First-principles data

cyclo[CH2CH2CH2CH2CH](ads) → cyclo[CH2CH2CH2CHCH](ads) + H(ads) on Si/Ti-terminated TiSi2(131) (C54 structure, axes a < b < c) was studied in harmonic transition-state theory on rev-vdW-DF2 (remark: this method missed its lab check on barriers), where its log₁₀ of the forward rate constant kf (s⁻¹) at 200 °C equals 8.0, its log₁₀ of the forward rate constant kf (s⁻¹) at 300 °C equals 9.1, its log₁₀ of the forward rate constant kf (s⁻¹) at 400 °C equals 9.9 and its log10 of the backward rate constant in site⁻¹ s⁻¹ at 300 °C and unit coverages equals 10.1. Within r2SCAN+rVV10, the band of the rock of CH3 bonded to Si (mixed with the symmetric Si-C stretch of CH3 bonded to Si; Si-O stretch of O bonded to C and Si; the 2nd highest in wavenumber of 3 such; 2 modes per cell) at the reacting site after the step O-H* + SiMe3(OMe) → O-SiMe2(OMe)* + CH4 on hydroxylated α-cristobalite SiO2(101) (single silanols, 4.9 OH/nm²) (simulation cell of 1.6 nm²) (remark: not checked against measurements; the product may have lower forms) is found to have an out-of-plane IR intensity per cell of 9.2 km/mol. Within DFT (PBEsol), Pca2₁ HfO2 with 6.25% Ca on cation sites, compensated by vacancies on 3.12% of O sites (in-plane cell vectors of the polar phase's (111) plane scaled by -2% biaxial strain, own orientation of lowest energy, one special quasi-random Hf30Ca2O62 cell) (remark: not checked against measurements) is found to have an energy referenced to the polar Pca21 film of 0.0 meV per formula unit. Within r2SCAN with a full core hole, the mean spectrum of 8 random O atoms in amorphous gallium-zinc oxide (1:1 Ga:Zn) (defect-free, melt-quenched sample 3, broadened by 1 eV, energy scale aligned to the experimental peak of ZnO) (remark: not checked against measurements; a learned potential made the glass) is found to have a σ_abs at the only O K-edge peak of 1.07 Mb. the reaction Al(C2H5)2(acac)* → Al(C2H5)2* + acac* on Al/Ru-terminated RuAl(110) (acac: acetylacetonate) was studied in optB88-vdW//rev-vdW-DF2 (remark: the same calculation in rev-vdW-DF2 missed its lab check), where its ETS − EIS, with the adsorbed reactant as initial state equals 0.70 eV and its transition-state energy relative to the gas-phase reactant equals -1.71 eV. Within HSE06 hybrid DFT, V_P near the interface of pseudomorphic In0.5Ga0.5P on GaAs(001) (z = 0.7 Å into In0.5Ga0.5P, with z = 0 at interface 1, site surrounded by 3 Ga and 1 In nearest neighbours) (remark: one site in one model) is found to have a net magnetic moment (spin only) in charge state -1 of 0.00 μB and a shortest distance between neighbouring atoms across the vacancy, Ga-In, charge state -1 of 2.81 Å. Within RPBE//rev-vdW-DF2, cyclo[CH(SiI3)CHCHCHCH] on the Si-terminated ZrSi2 (021) facet (axis convention c < a < b) (remark: the same calculation in rev-vdW-DF2 missed its lab check) is found to have a surface binding energy of the adsorbate, Eb (negative if bound) of 0.05 eV and an E_f (vs. HI(g), SiH4(g), CH4(g), H2(g)) of 4.92 eV. Within RPBE ΔSCF on r2SCAN+rVV10 geometries, a surface Rh atom (bonded to 9 Rh, and to W of the adsorbate; 0.2 Å above the adsorbate-free surface's top heavy atom) beside the adsorbed product of the step WF5* → WF4* + F* (earlier: WF6 dissociates at its bond to F) on pristine rhodium (111) substrate (at a coverage of 1.01/nm²) (remark: its lab check passed, but had no case like this; the product may have lower forms) is found to have a binding energy of the Rh 3d5/2 photoemission line (zero at the Fermi level, calibrated using one measured line) of 307.81 eV and a ΔBE(Rh 3d5/2) vs. the substrate peak of 0.59 eV. An O atom (neighbours Ga at 1.75 Å (which has 3 O), Ga at 1.81 Å (4 O); 2.66 Å from the defect) at an O vacancy (charge +2; the missing O was bonded to 3 Ga; nearest metals Ga at 2.4 Å, Ga at 2.5 Å, Ga at 2.7 Å, Ga at 3.1 Å and Ga at 3.7 Å) in amorphous Ga2O3 was studied in r2SCAN meta-GGA (remark: not checked against measurements; a learned potential made the glass; includes a lasting rearrangement of the glass; without the cell's charged background, about 0.2 eV higher per unit of positive charge; with the core hole its sign may differ), where its initial-state contribution to the O 1s binding energy shift from the average over O atoms in the defect-free film equals -0.54 eV and its initial-state contribution to the O 1s binding energy shift, referenced to the same atom with no defect present equals -0.87 eV. An In atom (bonded to 5 O; to 4 O without the defect; 2.60 Å from the defect) at interstitial H (charge +1; as a hydroxyl; nearest metals Zn at 2.5 Å, In at 2.6 Å, In at 2.6 Å, In at 2.7 Å and In at 3.1 Å) in amorphous indium-zinc oxide (1:1 In:Zn) was studied in r2SCAN meta-GGA (remark: not checked against measurements; a learned potential made the glass; includes a lasting rearrangement of the glass; without the cell's charged background, about 0.2 eV higher per unit of positive charge; with the core hole its sign may differ), where its initial-state contribution to the In 1s binding energy shift from the average over In atoms in the defect-free film equals 0.31 eV and its initial-state contribution to the In 1s binding energy shift, referenced to the same atom with no defect present equals -0.17 eV. Within r2SCAN meta-GGA, a Zn atom (bonded to 4 O; 3.55 Å from the defect) at an O vacancy (charge +2; the missing O was bonded to 2 Ga and 2 Zn; nearest metals Ga at 1.9 Å, Zn at 2.4 Å, Ga at 2.4 Å, Zn at 2.5 Å and Zn at 3.6 Å) in amorphous In-Ga-Zn oxide (In:Ga:Zn = 2:1:3) (remark: such values missed their lab check; a learned potential made the glass; includes a lasting rearrangement of the glass; the sign means little, as η is near 1) is found to have a ⁶⁷Zn quadrupole coupling C_Q (eQV_zz/h) of -23.6 MHz and an asymmetry parameter of the nuclear quadrupole interaction of 0.98. An O atom (neighbours Ga at 1.88 Å (which has 5 O), In at 2.11 Å (6 O), In at 2.11 Å (6 O); 3.14 Å from the defect) at interstitial H (charge -1; as H on metal; nearest metals In at 1.8 Å, Ga at 2.5 Å, Ga at 2.8 Å, Ga at 2.9 Å and Ga at 3.0 Å) in amorphous indium-gallium oxide (2:1 In:Ga) was studied in r2SCAN meta-GGA (remark: not checked against measurements; a learned potential made the glass; usually not the lowest form at this charge; includes a lasting rearrangement of the glass; without the cell's charged background, about 0.2 eV higher per unit of positive charge; with the core hole its sign may differ), where its initial-state contribution to the O 1s binding energy shift from the average over O atoms in the defect-free film equals -0.46 eV and its initial-state contribution to the O 1s binding energy shift, referenced to the same atom with no defect present equals -0.55 eV. the reaction Ru(Me-amd)2(CO)2* → Ru(Me-amd)(CO)2* + Me-amd* on Ru(10-15) precovered with 17.7 Si per nm² (1.69 nm² cell, Me-amd: N,N'-dimethylacetamidinate) was studied in optB88-vdW//rev-vdW-DF2 (remark: this method puts whole depositions too far uphill; the surface itself rearranges; the layer rearranges into a lower form than its reference; the layer is metastable), where its ΔE of reaction with adsorbates at infinite separation equals -2.64 eV. gaseous MnCp(CO)2(PF3)⁻ (anion of: dicarbonyl(cyclopentadienyl)(trifluorophosphine)manganese) was studied in ωB97M-V//ωB97X-D3(BJ), where its GS spin multiplicity equals 2. Within r2SCAN+rVV10, a lone Cr ad-atom on W(110) (remark: this method missed its lab check on barriers; functionals disagree on its spin) is found to have a minimum activation energy for surface diffusion by hopping of 0.397 eV. The reaction Ge(HCOO)3* + HCOOH(g) → Ge(HCOO)4* + H* (on O) at a top Ge atom (originally bonded to 5 O) on bare rutile GeO2(110) (1.43 nm² cell) was studied in RPBE//r2SCAN+rVV10 (remark: not checked against measurements; a state may be metastable; sensitive to the slab's thickness), where its reaction energy of the ligand's uptake equals -0.01 eV.